When polar o-ZrO₂ co-doped on the cation sublattice with Lu (3.12%) and Ta (3.12%) (0 GPa, one Zr₃₀LuTaO₆₄ quasirandom supercell, spatially uniform +P to −P switching, cross-plane oxygen motion through Pbcm) is calculated with PBEsol (remark: not checked against measurements), the polarization reversal barrier is 136.3 meV per formula unit, the energy difference between the reversed and initial states at fixed dopant positions is 0.0 meV per formula unit and the spontaneous polarisation along c, taken as half the switched charge is 66.4 μC/cm².
We ran HSE06 on r²SCAN+rVV10 geometries on wurtzite Al₀.₈₃Sc₀.₁₇N alloyed with Y at 2.08% of the cation sites (zero pressure, single Al₃₉Sc₈YN₄₈ SQS realization, uniform (no nucleation or domain walls) switching through the layered hexagonal structure) (remark: not checked against measurements) and found that its polarization reversal barrier is 148.6 meV per formula unit.
We ran PBEsol on wurtzite-type AlN with yttrium on 8.33% of the cation sites, segregated to every second (0001) plane (free of stress, Al₄₄Y₄N₄₈ per cell, coherent 180° polarization switching through the hexagonal layered form) (remark: not checked against measurements) and found that its polarization reversal barrier is 210.0 meV per formula unit and its energy difference between the reversed and initial states at fixed dopant positions is 0.0 meV per formula unit.
We ran LDA on polar o-ZrO₂ with 6.25% of the cations replaced by Sc and 1.56% of the O sites left vacant as compensation (ε = +3% (biaxial), (001) film, Zr₃₀Sc₂O₆₃ SQS supercell, uniform P reversal, oxygen moving across the cation planes via a Pbcm structure) (remark: not checked against measurements) and found that its polarization reversal barrier is 127.8 meV per formula unit, its energy difference between the reversed and initial states at fixed dopant positions is 1.9 meV per formula unit and its spontaneous polarisation along c, taken as half the switched charge is 68.6 μC/cm².
We ran PBEsol on Pca2₁ HfO₂ with an uncompensated oxygen-vacancy concentration of 4.69% of the O sublattice (mechanically free Hf₃₂O₆₁ cell, single-domain switching by way of Pbcm, oxygen traversing the cation layers) (remark: not checked against measurements) and found that its polarization reversal barrier is 130.9 meV per formula unit, its energy difference between the reversed and initial states at fixed dopant positions is 0.1 meV per formula unit and its spontaneous polarisation along c, taken as half the switched charge is 65.7 μC/cm².
We ran r2SCAN on Ca-Hf co-doped wurtzite AlN with 25% Ca and 25% Hf on the cation sites (zero stress, one Al₂₄Ca₁₂Hf₁₂N₄₈ SQS supercell, best unconstrained minimum-energy path found for switching 48 f.u.) (remark: not checked against measurements) and found that its polarization reversal barrier is 35.3 meV per formula unit.
When polar orthorhombic (Pca21) HfO₂ with Sr on 6.25% of the cation sites and compensating vacancies on 3.12% of the O sites, with the dopants filling adjacent cation planes in turn, normal to the polar phase's b axis (unclamped Hf₃₀Sr₂O₆₂ supercell, homogeneous polarization inversion that interconverts the polar and nonpolar layers) is calculated with r²SCAN+rVV10 (remark: not checked against measurements), the polarization reversal barrier is 100.3 meV per formula unit, the energy difference between the reversed and initial states at fixed dopant positions is 47.5 meV per formula unit and the spontaneous polarisation along c, taken as half the switched charge is 44.1 μC/cm².
We ran r2SCAN on wurtzite GaN with Sr on 8.33% of the cation sites and Sn on 8.33% of the cation sites (stress-free, one quasi-random Ga40Sr4Sn4N48 cell, uniform polarization reversal through the layered hexagonal structure) (remark: not checked against measurements) and found that its polarization reversal barrier is 429.1 meV per formula unit, its energy difference between the reversed and initial states at fixed dopant positions is 11.6 meV per formula unit and its spontaneous polarisation along c, taken as half the switched charge is 124.5 μC/cm².